Simulation summary

With rev-vdW-DF2//r²SCAN+rVV10, we obtain for the reaction Ga* + F* + H2(g) → GaH* + HF(g) at a top Ga atom (originally bonded to 5 F) on fivefold site of GaF3(01-12) (2.01 nm² supercell) (remark: not checked against measurements; a state may be metastable) a reaction energy of the ligand's uptake of 1.10 eV. Calculations on the reaction Hf* + N2H4(g) → Hf(N2H4)* at a top Hf atom (originally bonded to 6 F; already out on the surface, 6.3 Å from its lattice site) on fluorinated m-HfO2(-111), F areal density 18.3 × 10¹⁴ cm⁻² (reconstructed surface, 1.31 nm² cell) with ωB97M-V//r²SCAN+rVV10 (remark: not checked against measurements; the surface has many rebuilt forms, and lower ones may exist; the surface is metastable, as it has a lower form) yield a reaction energy of the ligand's uptake of -1.60 eV. Calculations on the reaction Al* + PEt3(g) → Al(PEt3)* at a top Al atom (originally bonded to 5 F) on alpha-AlF3 (01-12), 5-fold coordinated site (1.92 nm² supercell) with r²SCAN+rVV10 (remark: not checked against measurements) yield a reaction energy of the ligand's uptake of -2.08 eV. Calculations on the reaction Hf(C2H5)* + F* + C2H6(g) → Hf(C2H5)2* + HF(g) at a top Hf atom (originally bonded to 6 F) on HfF4 (-111) (1.78 nm² supercell) with ωB97M-V//r²SCAN+rVV10 (remark: not checked against measurements) yield a reaction energy of the ligand's uptake of 2.39 eV. With rev-vdW-DF2//r²SCAN+rVV10, we obtain for the reaction Sn(OCH3)2* + F* + CH3OH(g) → Sn(OCH3)3* + HF(g) at a top Sn atom (originally bonded to 6 F) on SnF4 (001) (1.65 nm² supercell) (remark: not checked against measurements) a reaction energy of the ligand's uptake of 0.09 eV. Calculations on the reaction Pb(OCH3)* + F* + Si(CH3)3(OCH3)(g) → Pb(OCH3)2* + SiF(CH3)3(g) at a top Pb atom (originally bonded to 7 F) on β-PbF2(111) surface (1.35 nm² supercell) with RPBE//r²SCAN+rVV10 (remark: not checked against measurements; may include a rearrangement of the surface) yield a reaction energy of the ligand's uptake of 0.19 eV. With RPBE//r²SCAN+rVV10, we obtain for the reaction Sn(tfac)2* + F* + Htfac(g) → Sn(tfac)3* + HF(g) (tfac = trifluoroacetylacetonate) at a top Sn atom (originally bonded to 5 O and 1 F) on surface-fluorinated rutile-type SnO2(110) with an areal F density of 9.3 nm⁻² (1.29 nm² supercell) (remark: not checked against measurements; a state may be metastable; crowded by its periodic images; sensitive to the slab's thickness) a reaction energy of the ligand's uptake of 0.76 eV. With HSE06-D3(BJ)//r²SCAN+rVV10, we obtain for the reaction Hf(C2H5)2* + F* + C2H6(g) → Hf(C2H5)3* + HF(g) at a top Hf atom (originally bonded to 6 F) on a-HfOF2 (1.39 nm² supercell) (remark: not checked against measurements; one site of one small amorphous model) a reaction energy of the ligand's uptake of 2.67 eV. With r²SCAN+rVV10, we obtain for the reaction Co* + Hacnac(g) → Co(acnac)* + H* (on O) (acnac = 4-iminopent-2-en-2-olate) at a top Co atom (originally bonded to 5 O) on CoO (100) surface, no adsorbates (1.42 nm² supercell) (remark: not checked against measurements; another spin state is close in energy) a reaction energy of the ligand's uptake of -1.30 eV. With rev-vdW-DF2//r²SCAN+rVV10, we obtain for the reaction Co(NMe3)* + NMe3(g) → Co(NMe3)2* at the added Co atom (originally bonded to 4 Cl) on CoCl2(10-14) + 1 CoCl2 unit (1.49 nm² supercell) (remark: not checked against measurements) a reaction energy of the ligand's uptake of -0.42 eV. With HSE06-D3(BJ)//r²SCAN+rVV10, we obtain for the reaction Ni(C2H5)* + F* + C2H6(g) → Ni(C2H5)2* + HF(g) at a top Ni atom (originally bonded to 5 F) on NiF2 (110) (1.20 nm² supercell) (remark: not checked against measurements; electrons also move or pair) a reaction energy of the ligand's uptake of 2.84 eV. With ωB97M-V//r²SCAN+rVV10, we obtain for the reaction Zr(C2H5)* + F* + Zn(C2H5)2(g) → Zr(C2H5)2* + ZnF(C2H5)(g) at a top Zr atom (originally bonded to 6 F) on a-ZrF4 (1.39 nm² supercell) (remark: not checked against measurements; one site of one small amorphous model) a reaction energy of the ligand's uptake of 1.29 eV. Calculations on the reaction Ba* + F* + CH3OH(g) → Ba(OCH3)* + HF(g) at a top Ba atom (originally bonded to 7 F) on BaF2(111) (1.48 nm² cell) with RPBE//r²SCAN+rVV10 (remark: not checked against measurements) yield a reaction energy of the ligand's uptake of 1.02 eV. With r²SCAN+rVV10, we obtain for the reaction PdI* + Cl* + HI(g) → PdI2* + HCl(g) at a top Pd atom (originally bonded to 4 Cl) on α-PdCl2(110) (1.55 nm² supercell) (remark: not checked against measurements) a reaction energy of the ligand's uptake of -0.68 eV.